DFT (PBEsol) gives Cd3Hg2S3Te2 [I-4m2, tetragonal] an average volume per atom of 29 Å3/atom. r2SCAN+rVV10 predicts that VPt2S6 [R-3, rhombohedral] (nonmagnetic calculation) has a density of states within about 0.4 eV of the Fermi energy of 0.760 states/eV per atom and a total energy referenced to the ferromagnetically initialised calculation of 423.9 meV per V atom. In the lab, unstrained NiPt (disordered, Fm-3m) shows a saturation moment per atom of 0.25 μB (disordered, vibrating sample magnetometer). DFT (PBEsol) gives L10 NiPt [P4/mmm, tetragonal] (-1.2% (100) biaxial strain) a net magnetization of 0.5 μB/atom. HSE06 hybrid DFT gives MgPb5Se6 [R32] a computed band-gap energy of 1.4 eV.